Computed values

With DFT-r2SCAN, we obtain for an O atom (bonded to 2 In and 2 Zn at 1.99 to 2.18 Å) (the higher in coupling of 2 such) in amorphous phase of In-Ga-Zn-O with 2:1:3 cation stoichiometry (pristine structure from quench run 4) (remark: such values missed their lab check; a learned potential made the glass) a ¹⁷O quadrupole coupling constant (C_Q) of 3.11 MHz and a quadrupole asymmetry parameter η of 0.37.
With LAK on r2SCAN geometries, we obtain for an O atom (bonded to 3 In and 1 Zn; 3.38 Å from the defect) at an O vacancy (charge 0; the missing O was bonded to 2 In and 2 Zn; nearest metals Zn at 1.6 Å, Zn at 1.8 Å, In at 1.8 Å, In at 2.5 Å and Zn at 3.7 Å) in amorphous In-Ga-Zn oxide (In:Ga:Zn = 3:1:1) (remark: such values missed their lab check; a learned potential made the glass) a ¹⁷O quadrupole coupling constant (C_Q) of -1.25 MHz.
Calculations on an O atom (bonded to 3 Ga at 1.87 to 1.89 Å) in amorphous Ga-Zn oxide (Ga:Zn = 5:1) (defect-free, quenched sample 5) with DFT-r2SCAN (remark: such values missed their lab check; a learned potential made the glass) yield a ¹⁷O quadrupole coupling constant (C_Q) of 5.85 MHz and a quadrupole asymmetry parameter η of 0.20.
With HSE06 on r2SCAN geometries, we obtain for an O atom (bonded to 1 Ga and 2 Zn; 3.24 Å from the defect) at an O vacancy (charge 0; the missing O was bonded to 2 Ga and 1 Zn; nearest metals Ga at 1.5 Å, Ga at 1.7 Å, Zn at 2.6 Å, Zn at 3.2 Å and Ga at 3.6 Å) in Ga-Zn-O in the amorphous phase (Ga:Zn at. ratio 2:1) (remark: such values missed their lab check; a learned potential made the glass) a ¹⁷O quadrupole coupling constant (C_Q) of 5.70 MHz.
With DFT-r2SCAN, we obtain for an O atom (bonded to 2 In and 1 Zn; 2.66 Å from the defect) at interstitial H (charge -1; as H on metal; nearest metals In at 1.8 Å, In at 1.9 Å, Zn at 2.2 Å, Zn at 3.5 Å and In at 3.5 Å) in amorphous In-Zn oxide (In:Zn = 5:1) (remark: such values missed their lab check; a learned potential made the glass; usually not the lowest form at this charge) a ¹⁷O quadrupole coupling constant (C_Q) of 2.80 MHz and a quadrupole asymmetry parameter η of 0.54.
Calculations on an O atom (bonded to 1 In and 2 Ga; 3.34 Å from the defect) at interstitial H (charge +1; as a hydroxyl; nearest metals Ga at 2.3 Å, In at 2.6 Å, Ga at 2.7 Å, In at 2.9 Å and In at 2.9 Å) in In-Ga-O in the amorphous phase (In:Ga at. ratio 1:5) with LAK on r2SCAN geometries (remark: such values missed their lab check; a learned potential made the glass) yield a ¹⁷O quadrupole coupling constant (C_Q) of 5.58 MHz.
With DFT-r2SCAN, we obtain for an O atom (bonded to 1 In and 2 Ga at 1.84 to 2.26 Å) in amorphous phase of In-Ga-Zn-O with 1:2:1 cation stoichiometry (pristine structure from quench run 5) (remark: such values missed their lab check; a learned potential made the glass) a ¹⁷O quadrupole coupling constant (C_Q) of 6.03 MHz and a quadrupole asymmetry parameter η of 0.72.
Calculations on an O atom (bonded to 2 In, 1 Ga and 1 Zn; 3.61 Å from the defect) at interstitial H (charge -1; as a hydroxyl; nearest metals Zn at 2.3 Å, Zn at 2.4 Å, In at 2.4 Å, Zn at 2.5 Å and Ga at 3.3 Å) in amorphous phase of In-Ga-Zn-O with 2:1:2 cation stoichiometry with LAK on r2SCAN geometries (remark: such values missed their lab check; a learned potential made the glass; it may ionize in a larger cell; metals trap two of the electrons, and in HSE06 such forms are almost never as stable as charge +1) yield a ¹⁷O quadrupole coupling constant (C_Q) of 3.20 MHz.
With DFT-r2SCAN, we obtain for an O atom (neighbours Ga at 1.85 Å (which has 4 O), Ga at 1.90 Å (5 O), In at 2.12 Å (6 O); 3.77 Å from the defect) at an O vacancy (charge +2; the missing O was bonded to 2 Ga and 1 Zn; nearest metals Zn at 2.0 Å, Ga at 2.4 Å, Ga at 3.0 Å, Zn at 3.5 Å and In at 3.6 Å) in amorphous phase of In-Ga-Zn-O with 1:4:1 cation stoichiometry (remark: such values missed their lab check; a learned potential made the glass) a ¹⁷O quadrupole coupling constant (C_Q) of 4.99 MHz and a quadrupole asymmetry parameter η of 0.37.
With DFT-r2SCAN, we obtain for an O atom (bonded to 1 In, 1 Ga and 2 Zn; 3.79 Å from the defect) at interstitial H (charge -1; as a hydroxyl; nearest metals In at 2.4 Å, In at 2.6 Å, Zn at 2.6 Å, Zn at 2.8 Å and Ga at 2.9 Å) in InGaZnO4 quenched into the amorphous state at 270 K ps⁻¹ (remark: such values missed their lab check; a learned potential made the glass; it may ionize in a larger cell; metals trap two of the electrons, and in HSE06 such forms are almost never as stable as charge +1; includes a lasting rearrangement of the glass) a ¹⁷O quadrupole coupling constant (C_Q) of 3.35 MHz and a quadrupole asymmetry parameter η of 0.32.
With LAK on r2SCAN geometries, we obtain for an O atom (bonded to 3 Ga; 3.14 Å from the defect) at an O vacancy (charge +2; the missing O was bonded to 3 Ga; nearest metals Ga at 2.2 Å, Ga at 2.6 Å, Ga at 2.6 Å, Ga at 3.1 Å and Ga at 3.2 Å) in In-Ga-O in the amorphous phase (In:Ga at. ratio 1:2) (remark: such values missed their lab check; a learned potential made the glass; includes a lasting rearrangement of the glass) a ¹⁷O quadrupole coupling constant (C_Q) of 4.94 MHz.
With HSE06 on r2SCAN geometries, we obtain for an O atom (neighbours In at 2.16 Å (which has 5 O), In at 2.18 Å (5 O), In at 2.24 Å (5 O), In at 2.44 Å (6 O); 2.33 Å from the defect) at an O vacancy holding one H (charge +1; as H on metal; the missing O was bonded to 2 In and 1 Ga; nearest metals Ga at 1.9 Å, In at 2.3 Å, In at 2.6 Å, In at 3.2 Å and In at 3.4 Å) in In-Ga-O in the amorphous phase (In:Ga at. ratio 2:1) (remark: such values missed their lab check; a learned potential made the glass) a ¹⁷O quadrupole coupling constant (C_Q) of 2.72 MHz and a quadrupole asymmetry parameter η of 0.43.
With HSE06 on r2SCAN geometries, we obtain for an O atom (bonded to 4 Ga at 1.89 to 2.17 Å) in amorphous In-Ga oxide (In:Ga = 1:1) (defect-free, quenched sample 5) (remark: such values missed their lab check; a learned potential made the glass) a ¹⁷O quadrupole coupling constant (C_Q) of 3.19 MHz.
With LAK on r2SCAN geometries, we obtain for an O atom (of a hydroxyl; neighbours Zn at 2.04 Å (which has 4 O), Zn at 2.12 Å (5 O), Zn at 2.34 Å (4 O); H at 0.995 Å; 1.0 Å from the defect) at interstitial H (charge -1; as a hydroxyl; nearest metals Zn at 2.3 Å, Zn at 2.4 Å, Zn at 2.5 Å, Ga at 2.5 Å and Zn at 2.7 Å) in Ga-Zn-O in the amorphous phase (Ga:Zn at. ratio 1:5) (remark: such values missed their lab check; a learned potential made the glass; metals trap two of the electrons, and in HSE06 such forms are almost never as stable as charge +1; includes a lasting rearrangement of the glass; the sign means little, as η is near 1) a ¹⁷O quadrupole coupling constant (C_Q) of -3.87 MHz and a quadrupole asymmetry parameter η of 0.73.
With HSE06 on r2SCAN geometries, we obtain for an O atom (bonded to 4 In; 2.73 Å from the defect) at an O vacancy (charge 0; the missing O was bonded to 3 In and 1 Ga; nearest metals In at 1.8 Å, In at 2.0 Å, Ga at 2.1 Å, In at 2.7 Å and Ga at 3.7 Å) in amorphous In-Ga oxide (In:Ga = 3:1) (remark: such values missed their lab check; a learned potential made the glass; it may ionize in a larger cell) a ¹⁷O quadrupole coupling constant (C_Q) of 7.16 MHz.
With HSE06 on r2SCAN geometries, we obtain for an O atom (bonded to 1 In and 3 Zn; 3.14 Å from the defect) at an O vacancy holding one H (charge +1; as H on metal; the missing O was bonded to 5 Zn; nearest metals Zn at 1.9 Å, Zn at 2.0 Å, Zn at 2.1 Å, Zn at 2.4 Å and Zn at 2.5 Å) in In-Zn-O in the amorphous phase (In:Zn at. ratio 1:2) (remark: such values missed their lab check; a learned potential made the glass) a ¹⁷O quadrupole coupling constant (C_Q) of 1.76 MHz.
With HSE06 on r2SCAN geometries, we obtain for an O atom (bonded to 1 In and 2 Ga at 1.84 to 2.23 Å) in amorphous phase of In-Ga-Zn-O with 2:3:1 cation stoichiometry (pristine structure from quench run 6) (remark: such values missed their lab check; a learned potential made the glass) a ¹⁷O quadrupole coupling constant (C_Q) of 5.62 MHz.
With HSE06 on r2SCAN geometries, we obtain for an O atom (bonded to 2 In, 1 Ga and 1 Zn; 3.24 Å from the defect) at interstitial H (charge -1; as a hydroxyl; nearest metals In at 2.5 Å, In at 2.6 Å, In at 2.7 Å, In at 2.7 Å and In at 3.0 Å) in amorphous phase of In-Ga-Zn-O with 10:1:1 cation stoichiometry (remark: such values missed their lab check; a learned potential made the glass; it may ionize in a larger cell; metals trap two of the electrons, and in HSE06 such forms are almost never as stable as charge +1; includes a lasting rearrangement of the glass) a ¹⁷O quadrupole coupling constant (C_Q) of -1.16 MHz.
Calculations on an O atom (bonded to 2 In and 2 Zn; to 2 In and 1 Zn without the defect; 2.41 Å from the defect) at interstitial H (charge -1; as H on metal; nearest metals Ga at 1.7 Å, Zn at 2.2 Å, In at 2.2 Å, Zn at 2.8 Å and In at 3.1 Å) in amorphous phase of In-Ga-Zn-O with 1:1:2 cation stoichiometry with DFT-r2SCAN (remark: such values missed their lab check; a learned potential made the glass; usually not the lowest form at this charge) yield a ¹⁷O quadrupole coupling constant (C_Q) of 3.60 MHz and a quadrupole asymmetry parameter η of 0.14.
Calculations on an O atom (bonded to 4 Zn at 1.84 to 2.21 Å) in In-Zn-O in the amorphous phase (In:Zn at. ratio 1:5) (pristine structure from quench run 6) with HSE06 on r2SCAN geometries (remark: such values missed their lab check; a learned potential made the glass) yield a ¹⁷O quadrupole coupling constant (C_Q) of 3.03 MHz.
With HSE06 on r2SCAN geometries, we obtain for an O atom (bonded to 2 In and 1 Zn; 3.60 Å from the defect) at interstitial H (charge -1; as H on metal; nearest metals Zn at 1.6 Å, In at 1.9 Å, Ga at 2.8 Å, In at 2.9 Å and Ga at 3.0 Å) in amorphous phase of In-Ga-Zn-O with 4:1:1 cation stoichiometry (remark: such values missed their lab check; a learned potential made the glass; usually not the lowest form at this charge; includes a lasting rearrangement of the glass) a ¹⁷O quadrupole coupling constant (C_Q) of 5.90 MHz.
Calculations on an O atom (bonded to 3 In and 1 Zn; 3.51 Å from the defect) at interstitial H (charge +1; as a hydroxyl; nearest metals In at 2.5 Å, In at 2.6 Å, In at 2.7 Å, Ga at 2.7 Å and Zn at 3.0 Å) in amorphous phase of In-Ga-Zn-O with 5:1:6 cation stoichiometry with LAK on r2SCAN geometries (remark: such values missed their lab check; a learned potential made the glass) yield a ¹⁷O quadrupole coupling constant (C_Q) of 3.37 MHz.
With DFT-r2SCAN, we obtain for an O atom (bonded to 1 In, 1 Ga and 2 Zn; 3.32 Å from the defect) at an O vacancy (charge +2; the missing O was bonded to 1 In and 3 Zn; nearest metals Zn at 2.2 Å, Zn at 2.2 Å, Zn at 2.3 Å, In at 2.4 Å and Zn at 3.0 Å) in amorphous In-Ga-Zn oxide (In:Ga:Zn = 1:3:6) (remark: such values missed their lab check; a learned potential made the glass; includes a lasting rearrangement of the glass) a ¹⁷O quadrupole coupling constant (C_Q) of 2.10 MHz and a quadrupole asymmetry parameter η of 0.61.
Calculations on an O atom (bonded to 3 In; 3.12 Å from the defect) at two interstitial H from a split H2 (charge 0; as one H on metal and a hydroxyl; the metals nearest to either H are Zn at 1.6 Å, Zn at 2.4 Å, In at 2.5 Å, Zn at 2.6 Å and In at 2.7 Å) in In-Zn-O in the amorphous phase (In:Zn at. ratio 2:1) with LAK on r2SCAN geometries (remark: such values missed their lab check; a learned potential made the glass) yield a ¹⁷O quadrupole coupling constant (C_Q) of 4.07 MHz.
Calculations on an O atom (bonded to 1 In, 1 Ga and 2 Zn; 3.22 Å from the defect) at an O vacancy (charge 0; the missing O was bonded to 2 Ga and 2 Zn; nearest metals Ga at 1.5 Å, Ga at 1.6 Å, Zn at 2.5 Å, Zn at 2.8 Å and Zn at 3.3 Å) in amorphous phase of In-Ga-Zn-O with 1:1:4 cation stoichiometry with HSE06 on r2SCAN geometries (remark: such values missed their lab check; a learned potential made the glass; includes a lasting rearrangement of the glass) yield a ¹⁷O quadrupole coupling constant (C_Q) of -2.96 MHz.
With DFT-r2SCAN, we obtain for an O atom (bonded to 2 Ga and 1 Zn; 3.40 Å from the defect) at interstitial H (charge +1; as a hydroxyl; nearest metals Zn at 2.4 Å, In at 2.5 Å, Zn at 2.6 Å, Ga at 2.8 Å and Zn at 3.5 Å) in amorphous phase of In-Ga-Zn-O with 1:3:2 cation stoichiometry (remark: such values missed their lab check; a learned potential made the glass) a ¹⁷O quadrupole coupling constant (C_Q) of 5.23 MHz and a quadrupole asymmetry parameter η of 0.35.
Calculations on an O atom (bonded to 3 Ga; 2.51 Å from the defect) at interstitial H (charge -1; as H on metal; nearest metals Ga at 1.6 Å, Ga at 1.8 Å, Ga at 2.8 Å, Ga at 2.9 Å and Ga at 3.0 Å) in amorphous Ga2O3 (a-Ga2O3) with LAK on r2SCAN geometries (remark: such values missed their lab check; a learned potential made the glass; usually not the lowest form at this charge) yield a ¹⁷O quadrupole coupling constant (C_Q) of 5.62 MHz.
With DFT-r2SCAN, we obtain for an O atom (bonded to 1 Ga and 2 Zn; 3.46 Å from the defect) at an O vacancy (charge 0; the missing O was bonded to 4 Zn; nearest metals Zn at 1.5 Å, Zn at 1.6 Å, Zn at 1.9 Å, Zn at 2.2 Å and Zn at 3.1 Å) in Ga-Zn-O in the amorphous phase (Ga:Zn at. ratio 1:2) (remark: such values missed their lab check; a learned potential made the glass) a ¹⁷O quadrupole coupling constant (C_Q) of 4.99 MHz and a quadrupole asymmetry parameter η of 0.46.
Calculations on an O atom (bonded to 2 In and 1 Zn; 2.53 Å from the defect) at an O vacancy holding two H (charge 0; as two H on metals; the missing O was bonded to 1 In, 1 Ga and 2 Zn; nearest metals Ga at 1.6 Å, Zn at 1.9 Å, In at 2.5 Å, Zn at 2.7 Å and Zn at 3.4 Å) in amorphous phase of In-Ga-Zn-O with 4:2:3 cation stoichiometry with DFT-r2SCAN (remark: such values missed their lab check; a learned potential made the glass) yield a ¹⁷O quadrupole coupling constant (C_Q) of 4.64 MHz and a quadrupole asymmetry parameter η of 0.79.
With DFT-r2SCAN, we obtain for an O atom (bonded to 1 In and 2 Ga; 3.08 Å from the defect) at an O vacancy (charge +2; the missing O was bonded to 4 In; nearest metals In at 2.3 Å, In at 2.5 Å, In at 2.6 Å, In at 2.9 Å and In at 3.2 Å) in amorphous phase of In-Ga-Zn-O with 3:2:1 cation stoichiometry (remark: such values missed their lab check; a learned potential made the glass) a ¹⁷O quadrupole coupling constant (C_Q) of 5.47 MHz and a quadrupole asymmetry parameter η of 0.42.
With HSE06 on r2SCAN geometries, we obtain for an O atom (bonded to 4 Zn; 3.02 Å from the defect) at an O vacancy (charge 0; the missing O was bonded to 2 In and 1 Zn; nearest metals In at 2.0 Å, In at 2.1 Å, Zn at 2.6 Å, Zn at 2.8 Å and Zn at 3.4 Å) in In-Zn-O in the amorphous phase (In:Zn at. ratio 1:3) (remark: such values missed their lab check; a learned potential made the glass; it may ionize in a larger cell; the sign means little, as η is near 1) a ¹⁷O quadrupole coupling constant (C_Q) of 1.94 MHz.
With LAK on r2SCAN geometries, we obtain for an O atom (bonded to 2 Ga and 1 Zn; 1.96 Å from the defect) at an O vacancy (charge +2; the missing O was bonded to 2 Ga and 1 Zn; nearest metals Ga at 2.0 Å, Ga at 2.1 Å, Zn at 2.5 Å, Ga at 3.3 Å and Ga at 3.4 Å) in Ga-Zn-O in the amorphous phase (Ga:Zn at. ratio 1:1) (remark: such values missed their lab check; a learned potential made the glass) a ¹⁷O quadrupole coupling constant (C_Q) of 6.20 MHz.